SbTaSe4 [P-6m2], -1% biaxial strain in the (0001) plane; PBE+D3(BJ); mean atomic volume: 23 Å³ per atom
In2NP [R3m]; SevenNet-0 (machine-learned potential); mean atomic volume: 21 Å³ per atom
ZrMoS4 [P-6m2], +0.75% uniaxial strain along [11-20]; GFN1-xTB (tight binding); mean atomic volume: 20 Å³ per atom
HfMoN<sub>2</sub> [No. 164], ε<sub>biax</sub> = -3% in the (0001) plane; PET-OMat-S (machine-learned potential); mean atomic volume: 11 Å³ per atom